First-principles data

Task: estimate the r²SCAN+rVV10 result for a (001) slab of Cs2AgTaTe4 (Fddd).
Answer: valence band maximum below the vacuum level 4.42 eV

Task: estimate the r²SCAN result for a (11-20) slab of 8H-zinc sulfide (P63mc).
Answer: valence band maximum below the vacuum level 6.36 eV
Measurements on ZnS (phase not stated) find an ionisation energy of 7.5 eV (photothreshold).

Q: What does r²SCAN+rVV10 give for the (510) surface of Cd5SeS4 (Cmc21)?
A: The valence band maximum below the vacuum level is 6.15 eV.

Task: estimate the r²SCAN+rVV10 result for a (110) slab of ordered AlSb0.5P0.5 (I-42d).
Answer: valence band maximum below the vacuum level 5.50 eV

Task: estimate the r²SCAN+U+rVV10 result for the (120) surface of V4O7 (P-1).
Answer: valence band maximum below the vacuum level 5.07 eV

Task: estimate the r²SCAN+rVV10 result for a (110) slab of chalcopyrite BeSnAs2.
Answer: valence band maximum below the vacuum level 5.15 eV

Task: estimate the r²SCAN result for the (101) surface of Ca2NbO4 (Pbam).
Answer: valence band maximum below the vacuum level 2.19 eV

Q: What does r²SCAN+U give for a (11-1) slab of Ag2NiGeO4 (P2/m)?
A: The valence band maximum below the vacuum level is 5.47 eV.

Q: What does r²SCAN give for a (011) slab of Cu2ZnIn2S5 (C2221)?
A: The valence band maximum below the vacuum level is 5.26 eV.

Q: What does r²SCAN give for a (110) slab of perovskite bismuth indate (Pna21)?
A: The valence band maximum below the vacuum level is 5.65 eV.

Q: What does r²SCAN+D4 give for a (001) slab of BiSbOS2 (P4/nmm)?
A: The valence band maximum below the vacuum level is 4.80 eV.

Q: What does r²SCAN give for a (102) slab of Th3GeO8 (I-42m)?
A: The valence band maximum below the vacuum level is 5.84 eV.